First-principles data

| Crystal | Symmetry | Case | Theory | Remark | Orbital moment m$_{orb}$ of the most strongly magnetic element [μ_B] | Strain energy [meV per atom] | Average in-plane stress (tensile positive) [GPa] |
|---|---|---|---|---|---|---|---|
| Sc2FeCo3 | R-3m | +1.6% biaxial strain in the (0001) plane | DFT (r2SCAN) | doubtful | 0.037 | 5.045 | 3.715 |
| Mn$_2$CoGe | P4/mmm, no. 123 | under biaxial strain of -3% in the (001) plane | rVV10 | - | 0.015 | 19.56 | -8.474 |